## Ti2AlN in No. 194, bound O–vacancy pair, with the vacancy on the Al site,
RPBE on rescaled r2SCAN geometries results
remark: not checked against measurements
log10 of the vacancies per host atom needed to trap half of the O (100 °C): -11.1
log10 of the vacancies per host atom needed to trap half of the O (400 °C): -6.6
log10 of the vacancies per host atom needed to trap half of the O (800 °C): -4.5

## NiSi2 in Fm-3m, O trapped at a vacancy of Ni
r2SCAN+rVV10 on rescaled r2SCAN geometries results
remark: not checked against measurements
log10 of the vacancies per host atom needed to trap half of the O (100 °C): -15.6
log10 of the vacancies per host atom needed to trap half of the O (400 °C): -8.9
log10 of the vacancies per host atom needed to trap half of the O (800 °C): -5.8

## Ta4N5 in I4/m, O trapped at a vacancy of Ta
r2SCAN+rVV10 on rescaled r2SCAN geometries results
remark: not checked against measurements
log10 of the vacancies per host atom needed to trap half of the O (100 °C): -9.7
log10 of the vacancies per host atom needed to trap half of the O (400 °C): -5.6
log10 of the vacancies per host atom needed to trap half of the O (800 °C): -3.7

## Ta2C in No. 164, bound O–vacancy pair, with the vacancy on the C site,
PBEsol on rescaled r2SCAN geometries results
remark: not checked against measurements
log10 of the vacancies per host atom needed to trap half of the O (100 °C): -34.2
log10 of the vacancies per host atom needed to trap half of the O (400 °C): -19.2
log10 of the vacancies per host atom needed to trap half of the O (800 °C): -12.3